First-principles data

first transition state in the aqueous cleavage of the Si-O bond of Si(OH)3-OSi(OH)3 (a cluster model of SiO2) by water (helped by NH4⁺), 3 further explicit waters, etchant at 1 mol/L, associative path; at this point: Si-O forms
functional: B3LYP-D4/C-PCM
Si–O distance to the leaving group: 1.632 Å
modulus of the imaginary frequency ωi: 78 cm^-1
interatomic distance r(Si-O) for the developing bond: 2.143 Å
attack angle relative to the bond to the leaving group: 82 degrees

the intermediate in the aqueous cleavage of the Si-O bond of Si(OH)3-OSi(OH)F2 (a cluster model of SiO2) by HF, 3 further explicit waters, etchant at 1 mol/L, associative path; at this point: adduct
functional: B3LYP-D4/C-PCM
Si–O distance to the leaving group: 1.727 Å
new Si–F bond length: 1.740 Å
angle between the newly formed bond and the leaving-group bond: 177 degrees

third transition state in the aqueous cleavage of the Si-O bond of Si(NH2)2(OH)-OSiH3 (a cluster model of silicon oxynitride) by HF with H3O⁺, 3 further explicit waters, etchant at 1 mol/L, its parts already together, associative path; at this point: Si-O forms
functional: B3LYP-D4/C-PCM
Si–O distance to the leaving group: 1.653 Å
modulus of the imaginary frequency ωi: 74 cm^-1
interatomic distance r(Si-O) for the developing bond: 2.673 Å
attack angle relative to the bond to the leaving group: 175 degrees

second intermediate in the aqueous cleavage of the Si-O bond of Si(OH)2-O in the ring Si(OH)2O(SiH2O)3 (a cluster model of SiO2) by water (helped by H3PO4), 3 further explicit waters, etchant at 1 mol/L, associative path; at this point: adduct
functional: B3LYP-D4/C-PCM
Si–O distance to the leaving group: 2.008 Å

gaseous Si(O)MeF⁺, doublet, cation of: fluoro(methyl)oxosilicon
functional: ωB97X-D3(BJ)
Si–O distance: 1.622 Å
Si–C distance: 1.805 Å
Si–F distance: 1.542 Å
C–Si–F angle: 124 degrees
C–Si–O angle: 122 degrees
F–Si–O angle: 113 degrees

first intermediate in the aqueous cleavage of the Si-O bond of Si(OSiH3)2(NH2)-OSiH3 (a cluster model of silicon oxynitride) by HF, 3 further explicit waters, etchant at 1 mol/L, associative path; at this point: adduct
functional: B3LYP-D4/C-PCM
Si–O distance to the leaving group: 1.667 Å
new Si–F bond length: 1.726 Å
angle between the newly formed bond and the leaving-group bond: 92 degrees

the second transition state in the aqueous cleavage of the Si-O bond of Si(CH2SiH3)(OH)2-OSiH3 (a cluster model of a low-k film or a silane's monolayer) by acid hydrolysis with H3O⁺, 3 further explicit waters, etchant at 1 mol/L, associative path; at this point: Si-O breaks and H transfer
functional: B3LYP-D4/C-PCM
Si–O distance to the leaving group: 2.058 Å
modulus of the imaginary frequency ωi: 447 cm^-1

second transition state in the aqueous cleavage of the Si-O bond of Si(CH3)(OH)2-OSiH3 (a cluster model of a low-k organosilicate) by water (helped by NH4⁺), 3 further explicit waters, etchant at 1 mol/L, associative path; at this point: Si-O breaks and 2 H transfers
functional: B3LYP-D4/C-PCM
Si–O distance to the leaving group: 1.845 Å
modulus of the imaginary frequency ωi: 305 cm^-1

third transition state in the aqueous cleavage of the Si-O bond of SiF3-OAs(OH)2 (a cluster model of arsenic-doped oxide) by F⁻, 3 further explicit waters, etchant at 1 mol/L, associative path; at this point: 3 H transfers
functional: B3LYP-D4/C-PCM
Si–O distance to the leaving group: 1.819 Å
modulus of the imaginary frequency ωi: 655 cm^-1

fourth intermediate in the aqueous cleavage of the Si-O bond of Si(OSiH3)F2-OSiH3 (a cluster model of SiO2) by H2PO4⁻, 3 further explicit waters, etchant at 1 mol/L, associative path; at this point: adduct
functional: B3LYP-D4/C-PCM
Si–O distance to the leaving group: 1.922 Å

the first intermediate in the aqueous cleavage of the Si-O bond of Si(OH)F2-OSiH3 (a cluster model of SiO2) by HF with H3O⁺, 3 further explicit waters, etchant at 1 mol/L, its parts already together, associative path; at this point: adduct
functional: B3LYP-D4/C-PCM
Si–O distance to the leaving group: 1.678 Å

transition state in the aqueous cleavage of the Si-O bond of Si(CH3)3-OSi(OH)3 (a cluster model of a silylated oxide or low-k film) by H2F3⁻, 3 further explicit waters, etchant at 1 mol/L, direct path with no adduct; at this point: Si-F forms, Si-O breaks and 2 H transfers
functional: B3LYP-D4/C-PCM
Si–O distance to the leaving group: 1.881 Å
modulus of the imaginary frequency ωi: 257 cm^-1
interatomic distance r(Si-F) for the developing bond: 2.151 Å
attack angle relative to the bond to the leaving group: 174 degrees

the third transition state in the aqueous cleavage of the Si-O bond of Si(OH)3-OSi(OH)3 (a cluster model of SiO2) by water (helped by H3PO4), 3 further explicit waters, etchant at 1 mol/L, associative path; at this point: Si-O breaks and 2 H transfers
functional: B3LYP-D4/C-PCM
Si–O distance to the leaving group: 2.071 Å
modulus of the imaginary frequency ωi: 453 cm^-1

second intermediate in the aqueous cleavage of the Si-O bond of Si(OSiH3)(OH)2-OSiH3 (a cluster model of SiO2) by HF2⁻ with NH4⁺, 3 further explicit waters, etchant at 1 mol/L, its parts already together, associative path; at this point: adduct
functional: B3LYP-D4/C-PCM
Si–O distance to the leaving group: 1.999 Å
new Si–F bond length: 1.679 Å
angle between the newly formed bond and the leaving-group bond: 177 degrees

the first transition state in the aqueous cleavage of the Si-O bond of SiH3-OSiH3 (a cluster model of hydrogen silsesquioxane) by HF, 3 further explicit waters, etchant at 1 mol/L, associative path; at this point: Si-F forms and 2 H transfers
functional: B3LYP-D4/C-PCM
Si–O distance to the leaving group: 1.792 Å
modulus of the imaginary frequency ωi: 525 cm^-1
interatomic distance r(Si-F) for the developing bond: 1.898 Å
attack angle relative to the bond to the leaving group: 175 degrees

first transition state in the aqueous cleavage of the Si-O bond of Si(CH3)3-OSi(OH)3 (a cluster model of a silylated oxide or low-k film) by H2O2 (keeping its O-O bond), 3 further explicit waters, etchant at 1 mol/L, associative path; at this point: Si-O forms and 2 H transfers
functional: B3LYP-D4/C-PCM
Si–O distance to the leaving group: 1.871 Å
modulus of the imaginary frequency ωi: 206 cm^-1
interatomic distance r(Si-O) for the developing bond: 1.981 Å
attack angle relative to the bond to the leaving group: 169 degrees